## CaSO4 (P6422)
r2SCAN meta-GGA results
Kurtz–Perry effective second-harmonic generation coefficient d$_{KP}$: 0.00 pm/V
d$_{max}$ for E(2ω) ∥ E(ω): 0.00 pm/V

## Sr2MnGaO5 (Ima2)
r2SCAN+U and HSE06 results
maximum polar LO phonon wavenumber: 735 cm-1

## Sr$_2$Cu(SeO$_3$)$_2$Cl$_2$ (P2$_1$/c, #14)
r2SCAN meta-GGA results
remark: without LO-TO splitting
ω$_{max}$(Γ): 852 cm-1

## CdZnTeSe (R3m, #160)
r2SCAN+rVV10 and r2SCAN results
electron polaron coupling constant α: 0.302
electron-polaron binding energy E$_b$: 7.2 meV
conduction-band polaron mass: 0.095 m₀
Fröhlich electron-phonon coupling parameter for holes: 0.695
polaron binding energy E$_p$ (holes): 17 meV
polaron-renormalized hole effective mass: 0.61 m₀

## Sr$_3$SmRhO$_6$ (R$\bar{3}$c, #167), T/K = 300
r2SCAN meta-GGA results
phonon thermal conductivity: 4.8 W/m-K
monoisotopic lattice thermal conductivity: 4.8 W/m-K
lattice thermal conductivity κ$_L$ for 100 nm grains: 3.5 W/m-K
phonon thermal diffusivity D$_{ph}$: 2.0 mm²/s
isochoric volumetric heat capacity: 2.40 MJ/(m³ K)
specific-heat-weighted anharmonic phonon linewidth in percent of frequency: 1.9

## Ba2Pt3O8 (C2/m)
r2SCAN+SOC results
remark: The undoped crystal's own electrons and holes change the coefficient by 10 μV/K or more up to 10¹⁸ per cm³ at 900 K, and the second set's often at heavier doping and lower temperature too. Those values hang on the gap, and on giving electrons and holes the same relaxation time. r2SCAN usually makes a gap too narrow. HSE06 gives these bands a gap of 2.56 eV
intrinsic thermopower at 600 K: 378 μV K⁻¹
intrinsic thermopower at 900 K: 303 μV K⁻¹

## In2Te5 (I4/m), electrons
r2SCAN+SOC results
remark: The undoped crystal's own electrons and holes change the coefficient by 10 μV/K or more up to 10¹⁸ per cm³ at 900 K, and the second set's often at heavier doping and lower temperature too. Those values hang on the gap, and on giving electrons and holes the same relaxation time. r2SCAN usually makes a gap too narrow. HSE06 gives these bands a gap of 1.45 eV
maximum S²σ/τ at 300 K for abs(S) ≥ 100 μV/K: 17 ×10¹⁰ W/(m K² s)

## BaTm$_2$Se$_4$ (Pnma, #62)
r2SCAN+rVV10 results
largest phonon frequency in the Brillouin zone: 221 cm-1
frequency of the uppermost LO branch as q → 0: 221 cm-1
phonon band centre: 122 cm-1
first-moment Debye temperature: 233 K
largest phonon band gap: 0 cm-1
zero-point energy (ZPE): 22.6 meV/atom